Simulation summary

## Pd2CuSi4 (No. 166)
DFT (r2SCAN) results
absolute value of eQV_zz/h at the copper nucleus: 17.2 MHz
max. NQR freq. (Cu): 8.59 MHz

## Sr4Zn3Al (No. 25)
DFT (r2SCAN) results
elastic stiffness constant C44: 17.5 GPa
elastic stiffness constant C55: 10.4 GPa
elastic stiffness constant C66: 14.3 GPa

## TiTa (P21/m)
DFT (r2SCAN) results
volume magnetization μ_0M: 0.013 T
spin polarization at the Fermi level: 7 %

## ScHfTi2Sb2 (I4mm)
DFT (r2SCAN) results
remark: metallic, and in good metals electrons carry most of the heat
ratio of bulk modulus to shear modulus: 2.06
longitudinal elastic wave velocity (v_l): 4.86 km s⁻¹
transverse acoustic velocity: 2.64 km s⁻¹
average elastic wave velocity v_m: 2.95 km s⁻¹
characteristic Debye temperature Θ: 320 K
amorphous limit of the lattice thermal conductivity: 0.75 W/(m K)

## PdAu3Zn4 (Pmma)
DFT (r2SCAN) results
average QTAIM charge of Pd: -0.45 e
average QTAIM charge of Au: -0.64 e
average QTAIM charge of Zn: 0.59 e

## Li2AgRhBr6 (R3)
DFT (r2SCAN) results
E above hull: 40 meV per atom
E_coh: 2.93 eV/atom
ρ: 4.89 g/cc

## Ca3Ni6Pd2Pt (No. 166)
r2SCAN with spin–orbit coupling results
m_L(Ni) with spins along the c direction: 0.038 μ_B
m_L(Pd) with spins along the c direction: 0.008 μ_B
m_L(Pt) with spins along the c direction: 0.019 μ_B
orbital magnetic moment of nickel with spins along the a axis: 0.039 μ_B
orbital magnetic moment of palladium with spins along the a axis: 0.011 μ_B
orbital magnetic moment of platinum with spins along the a axis: 0.026 μ_B

## Sc2CoGa2 (No. 12)
DFT (r2SCAN) results
volume: 17.4 A^3/atom

## CaLaMg14 (No. 187)
DFT (r2SCAN) results
g(E_F): 0.41 per eV per atom

## Cs3LiCr2Cl9 (No. 12)
r2SCAN+U+rVV10 results
magnetic moment: 0.47 Bohr magnetons per atom

## LaCo2GaC (No. 63)
DFT (r2SCAN) results
shortest Co–C distance: 1.76 angstrom
shortest Co–Ga distance: 2.51 angstrom
shortest La–C distance: 2.75 angstrom

## TbPdAl (P-62m)
DFT (r2SCAN) results
average QTAIM charge of Tb: 1.50 e
average QTAIM charge of Pd: -2.27 e
average QTAIM charge of Al: 0.76 e

## Ca3LaIr (No. 12)
DFT (r2SCAN) results
unscreened Drude plasma energy: 2.09 eV
smallest principal value of unscreened ħω_p: 1.72 eV
lowest volume plasmon energy E_p: 9.57 eV
plasmonic figure of merit −ε′/ε″ at 633 nm: 0.60
α_s (opaque sample): 44 %
VLT (10 nm film): 51 %

## KPrTe4 (No. 125)
r2SCAN+rVV10 results
ratio of bulk modulus to shear modulus: 1.57
longitudinal elastic wave velocity (v_l): 3.15 km s⁻¹
transverse acoustic velocity: 1.85 km s⁻¹
average elastic wave velocity v_m: 2.05 km s⁻¹
characteristic Debye temperature Θ: 186 K
amorphous limit of the lattice thermal conductivity: 0.36 W/(m K)

## Y6Co2Pt (No. 71)
DFT (r2SCAN) results
magnetic moment: 0.01 Bohr magnetons per atom

## BaNiPuS4 (P-1)
DFT (r2SCAN) results
m_h* (16° from a*): 7.5 m₀
hole effective mass m_h* at 15° from [010]: 12 m₀
hole effective mass m_h* at 5° from the (001) normal: 42 m₀

## Tm4RhIn (No. 216)
DFT (r2SCAN) results
volume: 25.0 A^3/atom

## Ba2InBiAs (No. 11)
r2SCAN+rVV10 results
product of resistivity and electron mean free path along the least favourable axis: 288 ×10⁻¹⁶ Ω m²
charge-current spin polarization P_j: -15 %

## SrZnGe (No. 194)
DFT (r2SCAN) results
bulk modulus B_0: 51 GPa

## BaRhPdSb2 (P4/nmm)
DFT (r2SCAN) results
g(E_F): 0.52 per eV per atom

## NiSnTaO6 (P42nm)
r2SCAN+U results
average QTAIM charge of Ni: 1.53 e
average QTAIM charge of Sn: 2.62 e
average QTAIM charge of Ta: 3.05 e
average QTAIM charge of O: -1.20 e

## Au4GaSn (No. 12)
DFT (r2SCAN) results
ΔE_f: -0.06 eV/atom

## Sc3CuZn2 (Cmmm)
DFT (r2SCAN) results
Bader volume averaged over Sc sites: 12.0 Å^3
Bader volume averaged over Cu sites: 23.8 Å^3
Bader volume averaged over Zn sites: 23.9 Å^3

## VF4 (No. 15)
r2SCAN+U+rVV10 results
average spin moment m_s per V site including the moments it induces: 1 μ_B